Computed values

1. Ta$_4$FeSi (P4/mcc): DFT-r2SCAN heat of formation -0.31 eV/atom
2. Ba3LaCu4OSe4F3 (P-1): DFT-r2SCAN heat of formation -2.20 eV/atom